First-principles data

Mg3Ga2Se6 in R3 was studied in r2SCAN, where its bulk elastic modulus equals 36 GPa.

Within r2SCAN, VCo in Pm-3m is found to have a bulk elastic modulus of 208 GPa.

Experimentally, GaP (zincblende, F-43m) has a bulk modulus of 88.7 GPa. Within r²SCAN+rVV10, hexagonal GaP is found to have a bulk elastic modulus of 90 GPa.

Within r2SCAN, PaCF in C2/m is found to have a bulk elastic modulus of 131 GPa.

Mn2Co2Al7 in C2/m was studied in r2SCAN, where its bulk elastic modulus equals 122 GPa.

Within r2SCAN, orthorhombic perovskite CaHfO3 is found to have a bulk elastic modulus of 170 GPa.

MgSb2(PO4)2(OH)2 in P1 was studied in r2SCAN, where its bulk elastic modulus equals 34 GPa.

Within r²SCAN+rVV10, Sr2P4O12·6H2O in P-1 is found to have a bulk elastic modulus of 45 GPa.